Calculated properties

## In$_2$AlGa$_5$N$_2$As$_6$ (Cm, no. 8)
PBE+D2 results
remark: doubtful: it includes the strain energy of another functional's geometry
ΔE$_{mix}$ vs. Pmm2 InGa$_3$NAs$_3$ and Pmm2 InAl$_3$NAs$_3$: -7.139 meV/atom

## In$_2$Al$_5$GaN$_2$As$_6$ (Cm, no. 8)
DFT-PBE results
ΔE$_{mix}$ vs. Pmm2 InGa$_3$NAs$_3$ and Pmm2 InAl$_3$NAs$_3$: 9.585 meV/atom